{"compound": "Ca2Ir2Si", "space_group": "C2/c", "system": "(11-1) surface", "method": "r²SCAN", "remark": "on (11−1), next to Ca and Ir", "energy of H2's fragments side by side in r2SCAN [eV]": -0.79}
{"compound": "CHf6N(2-1-12) slab", "space_group": "P-31c", "method": "r²SCAN", "remark": "on (2−1−12), next to Hf", "energy of H2's fragments side by side in r2SCAN [eV]": -2.15}
{"compound": "HfN4Zr4(001) slab", "space_group": "I4/m", "method": "r²SCAN", "remark": "on (001), next to Hf and Zr", "energy of H2's fragments side by side in r2SCAN [eV]": -1.05}
{"compound": "La3O3Se(001) slab", "space_group": "C2/m", "method": "r²SCAN", "remark": "on (001), next to La", "energy of H2's fragments side by side in r2SCAN [eV]": -1.99}
{"compound": "AsNaZn(100) slab", "space_group": "P4/nmm", "method": "r²SCAN", "remark": "on (100), next to As, Na and Zn", "energy of H2's fragments side by side in r2SCAN [eV]": 0.21}
{"compound": "Sb4Se3S3", "space_group": "P21/m", "system": "(103) surface", "method": "r²SCAN", "remark": "on (103), next to S and Sb", "energy of H2's fragments side by side in r2SCAN [eV]": 0.45}
{"compound": "C4Nb5Ti(100) slab", "space_group": "C2/m", "method": "r²SCAN", "remark": "on (100), next to Nb", "energy of H2's fragments side by side in r2SCAN [eV]": -2.02}
{"compound": "As4CdGeIn2(102) slab", "space_group": "I-4", "method": "r²SCAN", "remark": "on the second side of (102), next to As and Ge", "energy of H2's fragments side by side in r2SCAN [eV]": -0.70}
{"compound": "Mn5Si3-type Zr5Si3", "space_group": "P63/mcm", "system": "(0001) surface", "method": "r²SCAN", "remark": "on the ZrSi side of (0001), next to Si and Zr", "energy of H2's fragments side by side in r2SCAN [eV]": -1.76}
{"compound": "S4SbSc6(130) slab", "space_group": "Cmcm", "method": "r²SCAN", "remark": "on (130), next to Sc", "energy of H2's fragments side by side in r2SCAN [eV]": -1.10}
{"compound": "Nb5Te4", "space_group": "I4/m", "system": "(110) surface", "method": "r²SCAN", "remark": "on (110), next to Nb", "energy of H2's fragments side by side in r2SCAN [eV]": 0.54}
{"compound": "AgAu5(001) slab", "space_group": "C2/m", "method": "r²SCAN", "remark": "on the AgAu2 side of (001), next to Ag and Au", "energy of H2's fragments side by side in r2SCAN [eV]": 0.26}
{"compound": "NTi4(001) slab", "space_group": "C2/m", "method": "r²SCAN", "remark": "on (001), next to Ti", "energy of H2's fragments side by side in r2SCAN [eV]": -2.34}
{"compound": "CsO8ScW2(0001) slab", "space_group": "P-3m1", "method": "r²SCAN", "remark": "on (0001), next to O and W", "energy of H2's fragments side by side in r2SCAN [eV]": 1.16}
{"compound": "In3Mg9Sr(11-1) slab", "space_group": "C2/m", "method": "r²SCAN", "remark": "on the second side of (11−1), next to Mg and Sr", "energy of H2's fragments side by side in r2SCAN [eV]": -0.55}
{"compound": "chalcopyrite Sb2SnZn(110) slab", "method": "r²SCAN", "remark": "on (110), next to Sb and Sn", "energy of H2's fragments side by side in r2SCAN [eV]": -0.33}